Simulation summary

6H-CaAlSi in P6₃/mmc, No. 194
functional: r²SCAN
surface energy of the lowest termination of the easiest face: 0.91 J/m²
work function of the lowest termination of the easiest face: 4.30 eV

ScPtIn in P-62m, No. 189
functional: r²SCAN
surface energy of the lowest termination of the easiest face: 1.12 J/m²
work function of the lowest termination of the easiest face: 4.13 eV

Nb5Se2S2 in C2/m
functional: r2SCAN+rVV10
surface energy of the lowest termination of the easiest face: 0.66 J/m²

YFeAl in Imma, No. 74
functional: r²SCAN
surface energy of the lowest termination of the easiest face: 1.03 J/m²
work function of the lowest termination of the easiest face: 3.13 eV